First-principles data

Formula; System; Method; Remark; Result
(0001) surface of ruthenium with all fcc hollow sites occupied by hydrogen atoms; reaction Ru(tmm)(CO)3 → Ru(CO)3* + tmm* (Ru(tmm)(CO)3 = tricarbonyl(trimethylenemethane)ruthenium), surface cell area 1.01 nm², p = 10 Pa; transition-state theory on rev-vdW-DF2//r²SCAN+rVV10; "this method missed its lab check on sticking probabilities; another reaction may be faster; the product can fall back, so it assumes a further step that takes 1 s; the saddle may be that of another motion; with estimated vibrations"; "log10 of the site-normalized net reaction rate in s⁻¹ at 150 °C, with competing channels neglected -22.0; log10 of the site-normalized net reaction rate in s⁻¹ at 250 °C, with competing channels neglected -20.5; log10 of the site-normalized net reaction rate in s⁻¹ at 350 °C, with competing channels neglected -19.4; log10 of the site-normalized net reaction rate in s⁻¹ at 450 °C, with competing channels neglected -18.6"
OH-terminated amorphous HfO2 (6.7 OH nm⁻²); reaction O-H* + SiH3Cl → O-SiH3* + HCl, surface cell area 1.19 nm², p = 10 Pa; transition-state theory on r²SCAN+rVV10; "this method missed its lab check on sticking probabilities; a lower path may exist; one patch of a glass that a learned potential made; other bonds change too"; "log10 of the site-normalized net reaction rate in s⁻¹ at 150 °C, with competing channels neglected -3.7; log10 of the site-normalized net reaction rate in s⁻¹ at 250 °C, with competing channels neglected -2.9; log10 of the site-normalized net reaction rate in s⁻¹ at 350 °C, with competing channels neglected -2.4; log10 of the site-normalized net reaction rate in s⁻¹ at 450 °C, with competing channels neglected -2.0"
TiN(100) (clean surface); "reaction Ru(tmm)(CO)3 → Ru(tmm)(CO)2* + CO* (Ru(tmm)(CO)3 = tricarbonyl(trimethylenemethane)ruthenium) at a full inhibitor layer of octylphosphonic acid (bound by OctPO3H2 → PC8H18O3* + ½ H2; 5.0 per nm²), surface cell area 1.78 nm², p = 10 Pa"; transition-state theory on r²SCAN+rVV10; "not checked against measurements; from a constrained structure, not a true saddle; the final products' energy is unknown; with estimated vibrations"; "log10 of the site-normalized net reaction rate in s⁻¹ at 150 °C, with competing channels neglected -57.6; log10 of the site-normalized net reaction rate in s⁻¹ at 250 °C, with competing channels neglected -47.1; log10 of the site-normalized net reaction rate in s⁻¹ at 350 °C, with competing channels neglected -39.9"
Cu (100), bare; "reaction MoCl5 → MoCl4* + Cl* at a full inhibitor layer of butanethiol (bound by BuSH → C4H9S* + ½ H2; 5.9 per nm²), less one molecule per cell,, surface cell area 1.01 nm², p = 10 Pa"; transition-state theory on optB88-vdW//r²SCAN+rVV10; "not checked against measurements; an inhibitor lifts off the surface, over an unknown barrier; from a constrained structure, not a true saddle; includes a rearrangement of the surface; the adsorbed precursor is ionized, so this holds only at about one per cell; the inhibitors move aside, over an unknown barrier; the product can fall back, so it assumes a further step that takes 1 s; the reference layer relaxed to a lower form; the top may be a constrained point on the way into the layer; with estimated vibrations"; "log10 of the site-normalized net reaction rate in s⁻¹ at 250 °C, with competing channels neglected -4.4; log10 of the site-normalized net reaction rate in s⁻¹ at 400 °C, with competing channels neglected -1.1; log10 of the site-normalized net reaction rate in s⁻¹ at 550 °C, with competing channels neglected -1.0"
OH-terminated amorphous SiO2 (4.1 OH nm⁻²); "reaction O-H* + Mn(iPr-amd)2 → O-Mn(iPr-amd)* + HiPr-amd (Mn(iPr-amd)2 = bis(N,N'-diisopropylacetamidinato)manganese) at a full inhibitor layer of (dimethylamino)trimethylsilane (bound by SiMe3(NMe2) + H* → SiC3H9* + C2H7N; 2.8 per nm²), less one molecule per cell,, surface cell area 1.45 nm², p = 10 Pa"; transition-state theory on r²SCAN+rVV10; "not checked against measurements; crowded by its periodic images; one patch of a glass that a learned potential made; the slab has a lower form; with estimated vibrations"; "log10 of the site-normalized net reaction rate in s⁻¹ at 150 °C, with competing channels neglected -2.5; log10 of the site-normalized net reaction rate in s⁻¹ at 250 °C, with competing channels neglected -3.2; log10 of the site-normalized net reaction rate in s⁻¹ at 350 °C, with competing channels neglected -3.6"
model of the native oxide film on cobalt, wurtzite CoO(0001) with bridging OH at a surface density of 5.7 nm⁻²; reaction O-H* + Ru(cymene)(chd) → O-Ru(chd)(cymene·H)* (Ru(cymene)(chd) = (1,3-cyclohexadiene)(p-cymene)ruthenium), surface cell area 1.40 nm², p = 10 Pa; transition-state theory on HSE06-D3(BJ)//r²SCAN+rVV10; "r2SCAN+rVV10 missed its lab check on sticking probabilities; a lower path may exist; the product can fall back, so it assumes a further step that takes 1 s; with estimated vibrations"; "log10 of the site-normalized net reaction rate in s⁻¹ at 150 °C, with competing channels neglected -20.2; log10 of the site-normalized net reaction rate in s⁻¹ at 250 °C, with competing channels neglected -19.4; log10 of the site-normalized net reaction rate in s⁻¹ at 350 °C, with competing channels neglected -18.9; log10 of the site-normalized net reaction rate in s⁻¹ at 450 °C, with competing channels neglected -18.5"
β-Si3N4(0001) with surface group densities of 6.0 nm⁻² (OH) and 6.0 nm⁻² (NH); reaction N-H* + Ru(C6H6)(chd) → N-Ru(C6H6)(chd·H)* (Ru(C6H6)(chd) = (benzene)(1,3-cyclohexadiene)ruthenium), surface cell area 1.50 nm², p = 10 Pa; transition-state theory on optB88-vdW//r²SCAN+rVV10; "r2SCAN+rVV10 missed its lab check on sticking probabilities; a higher saddle may lie on the way; a lower path may exist; a spin crossing wasn't calculated; other bonds change too; the path runs on past a lower product; the product can fall back, so it assumes a further step that takes 1 s; the saddle may be that of another motion; the slab has a lower form; with estimated vibrations"; "log10 of the site-normalized net reaction rate in s⁻¹ at 150 °C, with competing channels neglected -41.7; log10 of the site-normalized net reaction rate in s⁻¹ at 250 °C, with competing channels neglected -36.5; log10 of the site-normalized net reaction rate in s⁻¹ at 350 °C, with competing channels neglected -33.0; log10 of the site-normalized net reaction rate in s⁻¹ at 450 °C, with competing channels neglected -30.4"
W (110), bare; "reaction HfCl4 → HfCl3* + Cl* at a full inhibitor layer of (dimethylamino)trimethylsilane (bound by SiMe3(NMe2) → SiC5H14N* + ½ H2; 2.0 per nm²), surface cell area 1.48 nm², p = 10 Pa"; transition-state theory on r²SCAN+rVV10; "not checked against measurements; from a constrained structure, not a true saddle; the inhibitors move aside, over an unknown barrier; the product can fall back, so it assumes a further step that takes 1 s; the rate leaves out the wait in a deeper state, so may be far too fast; the top may be a constrained point on the way into the layer; with estimated vibrations"; log10 of the site-normalized net reaction rate in s⁻¹ at 250 °C, with competing channels neglected -0.3